{"formula": "MoAuAl2", "sg": "P4/mmm", "xc": "DFT (r2SCAN)", "mean interband ε2 from 800 to 2500 nm": 13}
{"formula": "Ta₆W₅Mo", "sg": "Immm", "xc": "DFT (r2SCAN)", "mean interband ε2 from 800 to 2500 nm": 22}
{"formula": "La3Cu4Sb4O2", "sg": "I4/mmm", "xc": "DFT (r2SCAN)", "mean interband ε2 from 800 to 2500 nm": 13}
{"formula": "Li₃In₂", "sg": "R3̄m", "xc": "DFT (r2SCAN)", "mean interband ε2 from 800 to 2500 nm": 7.0}
{"formula": "Au₆InGa", "sg": "P4/mmm", "xc": "DFT (r2SCAN)", "mean interband ε2 from 800 to 2500 nm": 23}
{"formula": "Ta₃Mo₂Ir", "sg": "Cmmm", "xc": "DFT (r2SCAN)", "mean interband ε2 from 800 to 2500 nm": 41}
{"formula": "ZrCu₃Si₂", "sg": "C2/m", "xc": "DFT (r2SCAN)", "mean interband ε2 from 800 to 2500 nm": 31}
{"formula": "La₂Ir₄AlGe₃", "sg": "P4̄m2", "xc": "DFT (r2SCAN)", "mean interband ε2 from 800 to 2500 nm": 31}